DFT results

tetragonal rutile VO2, (001)-oriented surface, film thickness 4.2 Å / DFT-PBE / vacuum work function 4.9 eV [observed: VO2 (P21/c): work function = 4.81 eV]
B20 CrSi, (001)-oriented surface, film thickness 9.1 Å / WC (remark: doubtful) / vacuum work function 4.3 eV [observed: CrSi (P213): work function = 3.47 eV (298 K)]
VHf3Se8, two-dimensional structure / DFT-PBE (remark: doubtful) / vacuum work function 5.3 eV
FeMn (space group P4/mmm), (101)-oriented surface, film thickness 9.9 Å / DFT (LDA) (remark: doubtful) / vacuum work function 5.4 eV
BaSi2 (space group P6/mmm), (11-20)-oriented surface, film thickness 16.4 Å / DFT-PBE / vacuum work function 3.0 eV
AgTi2 (space group I4/mmm), (001)-oriented surface, film thickness 17.8 Å / PBE+rVV10L / vacuum work function 4.2 eV
MnP-type PtSi, (010)-oriented surface, film thickness 3.6 Å / DFT (r2SCAN) / vacuum work function 5.1 eV [observed: PtSi (Pnma): work function = 5.4 eV (300 K)]
TiHfGeSi3, (100) thin film, ~9 Å thick, indexed on the ordered crystal's axes, outermost Ge replaced by Sn / DFT-PBEsol / vacuum work function 4.1 eV
Ti2CSi (space group Pmn2_1), (100)-oriented surface, film thickness 4.5 Å / DFT-PBEsol / vacuum work function 3.7 eV
MoNbAs2 (space group P-6m2), (11-20)-oriented surface, film thickness 9.5 Å / DFT (LDA) / vacuum work function 4.4 eV
NiNbSi (space group F-43m), (110)-oriented surface, film thickness 5.9 Å / DFT (LDA) / vacuum work function 4.8 eV
Sr (space group Im-3m), (001) surface, 11.7 Å film / DFT (LDA) / vacuum work function 2.6 eV [observed: Sr (fcc, Fm-3m): work function = 2.59 eV]
ZrHf (space group P-6m2), (11-20)-oriented surface, film thickness 9.5 Å / AM05 / vacuum work function 2.5 eV
GaInN2 (space group R-3m), (11-20)-oriented surface, film thickness 6.3 Å / DFT (r2SCAN) / vacuum work function 4.8 eV
Cu, (111) film, about 10 Å thick, with Ni for the outermost Cu / DFT (LDA) / vacuum work function 5.3 eV
Ba3Sr (space group Fm-3m), (110) surface, 13.7 Å film / DFT-PBE / vacuum work function 2.5 eV